DFT results

We ran r2SCAN+U on Mo₄O₂₄P₇ [P-1] and found that its Gibbs free energy of OH adsorption is -0.37 eV, its O₂ evolution overvoltage is 1.34 V, its ΔG_O* − ΔG_OH* is 0.27 eV and its absolute deviation of ΔG_O − ΔG_OH from 1.6 eV is 1.33 eV.

We ran r2SCAN+U on O₁₀SrV₄ [P-1] and found that its Gibbs free energy of OH adsorption is 1.63 eV.